Computed values

We ran RPBE on a 3-atom Pt cluster on Ru(0001), with a quarter layer of O in hcp hollows (2×2) (lowest form found, unreacted with the surface) (remark: the same calculation in r2SCAN+rVV10 missed its lab check; rests on an intact structure that is metastable against reacting with the surface) and found that its detachment energy of one atom to an isolated adatom is 0.53 eV.

We ran r²SCAN ΔSCF on r²SCAN+rVV10 geometries on a Cl atom (bonded to Al) of intact adsorbed AlMe2Cl on F-covered α-cristobalite SiO₂(101) (F coverage = 4.9 nm⁻²) (coverage 0.61 per nm²) (remark: not checked against measurements) and found that its core-level Cl 2p3/2 binding-energy shift (relative to Cl bonded to Al in gaseous AlMe2Cl) is -0.75 eV, its initial-state part of the Cl 2p3/2 shift (relative to Cl bonded to Al in gaseous AlMe2Cl) is 0.00 eV and its final-state (screening) part of the Cl 2p3/2 shift (relative to Cl bonded to Al in gaseous AlMe2Cl) is -0.75 eV.

When thermal ALD of Mo on Mo(110) using Mo(CH₂CHCHCH₂)₃ and (CH₃)₃CNH₂ (doses: 10 Pa for 2 s then 100 Pa for 10 s, with 5 s purges) is calculated with a mean-field microkinetic model on optB88-vdW//rev-vdW-DF2 (worse than guessing on published processes) (remark: this model missed its lab check; the precursor already loosens a ligand as it lands; the model has no sink for the precursor's carbon, so any that stays limits growth; no growth of Mo, with solid C favoured; that may be false, as this functional puts deposition too far uphill), the net Mo deposition per ALD cycle at 200 °C is 0.00 atoms/nm², the net Mo deposition per ALD cycle at 300 °C is 0.00 atoms/nm² and the net Mo deposition per ALD cycle at 400 °C is 0.00 atoms/nm².

We ran DFT (r2SCAN) on an O atom (bonded to 3 In and 1 Ga; 3.91 Å from the defect) at interstitial H (charge -1; as a hydroxyl; nearest metals Ga at 2.4 Å, Zn at 2.6 Å, In at 2.8 Å, Zn at 3.3 Å and Zn at 3.4 Å) in amorphous InGaZnO4 of low density (4.75 g/cm³) (remark: such values missed their lab check; a learned potential made the glass; metals trap two of the electrons, and in HSE06 such forms are almost never as stable as charge +1; includes a lasting rearrangement of the glass) and found that its ¹⁷O quadrupolar coupling constant C_Q is -4.08 MHz and its asymmetry parameter of the nuclear quadrupole interaction is 0.12.

We ran r²SCAN+rVV10 on rutile TiO2 with 1 Ga for Ti and 1 interstitial H in 16 formula units (lowest arrangement found, stress-free, space group P1, the ideal rutile cell's axes a ≤ b) (remark: not checked against measurements; the rutile cell can't hold a distortion that may lower it) and found that its a is 4.558 Å, its b-axis lattice constant is 4.627 Å, its lattice constant c is 2.954 Å, its unit-cell volume per formula unit (V/Z) is 31.15 Å³ and its maximum deviation of the cell angles from 90° is 0.4 °.

When bis(ethylcyclopentadienyl)ruthenium adsorbed on a full inhibitor layer of aniline (bound by aniline + OH* → C6H6N* + H2O; 2.3 per nm²), less one molecule per cell, on hydroxylated m-ZrO₂(1̄11) with 4.5 bridging OH/nm² (1.33 nm² cell) is calculated with rev-vdW-DF2//r²SCAN+rVV10 (remark: not checked against measurements), the E_ads of the molecule (negative = bound) is -1.04 eV.

We ran r²SCAN ΔSCF on r²SCAN+rVV10 geometries on an O atom (in OH; bonded to H, and to 3 Cu of the surface) of reacted H2O2 (split into 2 × OH (on Cu)) on clean Cu(111) surface (coverage 1.14 per nm²) (remark: not checked against measurements; other products may be lower) and found that its O 1s BE shift from O bonded to H and O in H₂O₂ vapor, with the adsorbate-free surface's WF added is -4.87 eV, its initial-state part of the O 1s shift (relative to O bonded to H and O in gaseous H2O2, after adding the adsorbate-free surface's work function) is -0.59 eV and its final-state (screening) part of the O 1s shift (relative to O bonded to H and O in gaseous H2O2, after adding the adsorbate-free surface's work function) is -4.28 eV.

We ran optB88-vdW on rev-vdW-DF2 geometries on an ordered monolayer of the alcohol C12H26O (R-OH → RO* + H*, R = dodecyl, H* on a surface anion) on adsorbate-free α-Al₂O₃(0001) (5.11 molecules per nm², 1 per cell) (remark: not checked against measurements) and found that its energy of reaction per attached molecule starting from the unfunctionalised substrate and the gas (negative if downhill) is -3.03 eV.

We ran HSE06 ΔSCF on r²SCAN+rVV10 geometries on a Cl atom (bonded to Si) of intact adsorbed SiCl4 on hydroxyl-covered monoclinic HfO₂(1̄11) with OH densities of 2.3 nm⁻² (terminal) and 2.3 nm⁻² (bridging) (coverage 0.76 per nm²) (remark: not checked against measurements; at best metastable, as a reacted form is lower) and found that its Cl 2p3/2 binding energy shift relative to Cl bonded to Si in gas-phase SiCl₄ is -1.82 eV.

When SrTiO₃ in the perovskite structure with 2 Y and 2 Al substituting for Sr and Ti, respectively, per 8 f.u. (one quasi-random cell, stress-free, space group P1, pseudocubic axes a ≤ b ≤ c) is calculated with DFT-PBEsol (remark: not checked against measurements), the a is 3.832 Å, the b-axis lattice constant is 3.845 Å, the lattice constant c is 3.847 Å, the unit-cell volume per formula unit (V/Z) is 56.68 Å³, the average inter-octahedral bond angle at the shared anions is 162.4 ° and the maximum deviation of the cell angles from 90° is 0.2 °.

When OH adsorbed on 4H-SiC(0001), with one H on each top Si atom (coverage 1.02 per nm², intact) is calculated with r²SCAN+rVV10 (remark: a self-trapped state could be lower; the gap nearly closes, so it's sensitive to the cell and method; at best metastable, as a reacted form is lower in r2SCAN+rVV10), the net Bader charge of the adsorbate is -0.85 e, the adsorption-induced change in vacuum level, ΔE_vac is -0.24 eV and the absolute Hirshfeld spin moment of the adsorbate is 0.03 μB.

We ran DD-PBE0 on r²SCAN geometries on a single Na impurity in OSG (SiCOH) with a CH3/Si ratio of 1 (charge +1, mean over cells) (remark: not checked against measurements; the glass is a bond-switching model) and found that its activation barrier for moving 10 Å from the ground-state site is 0.76 eV.

We ran rev-vdW-DF2 on the reaction CH3CCCCH2* → CH2CCCCH2* + H* on Ru/Si-terminated CsCl-type RuSi(110) (remark: this method missed its lab check) and found that its reaction barrier measured from the adsorbed reactant is 0.78 eV.

When TMIn adsorbed on the clean Ir(111) surface (coverage 0.98 per nm², reacted: split into InCH3 (on Ir) and 2 × CH3 (on Ir), 2 In-C bonds opened) is calculated with rev-vdW-DF2, the shortest adsorbate–surface In–Ir distance is 2.68 Å.

We ran harmonic transition-state theory on rev-vdW-DF2 on the reaction Ru(dmbd)* → Ru(CH3C(CH2)C(CH2)CH2)* + H* on Al-terminated RuAl(100) (dmbd: 2,3-dimethylbutadiene) (remark: this method missed its lab check on barriers; the barrier may be too low, as DFT didn't follow the whole path) and found that its log10 of the forward rate constant in s⁻¹ at 200 °C is 4.5, its log10 of the forward rate constant in s⁻¹ at 300 °C is 5.9, its log10 of the forward rate constant in s⁻¹ at 400 °C is 6.9 and its log10 of the site-normalized backward rate constant in s⁻¹ at unit coverages, 300 °C is 9.3.

We ran r²SCAN+rVV10 on the short-circuited Pt/PbTiO₃/Pt heterostructure (tetragonal P4mm film, all layers (001)-oriented) (9 cation planes thick, ending in PbO, fcc Pt strained to fit the film, abrupt single-domain model, at the interface that the polarization points toward) (remark: not checked against measurements) and found that its interlayer spacing between the last cation layer of the film and the first electrode layer is 2.69 Å, its intralayer buckling of the electrode's 1st layer is 0.05 Å, its σ_Bader (electrode half next to the interface) is -2.04 e/nm², its avg. Bader charge, outermost film O is -1.16 e and its maximum height of the film's O atoms above its outermost cation plane is -0.45 Å.